formula; symmetry; theory; modulus of rigidity [GPa]; Young's modulus (Y) [GPa]; Poisson's ratio (μ); density [g cm⁻³]; bulk modulus [GPa]; elastic anisotropy (universal index)
HfRu₄Y₃; P4/mmm; r²SCAN; 61.0; 159; 0.31; 9.40; 137; 0.44
HoS₃Sc; Pnma; r²SCAN; 39.3; 102; 0.29; 4.82; 79.3; 0.65
In₄MgPt; I4/mcm; r²SCAN; 28.7; 76.0; 0.32; 8.50; 71.8; 0.39
Heusler AlCo₂Zr; -; r²SCAN; 98.4; 242; 0.23; 6.98; 150; 0.04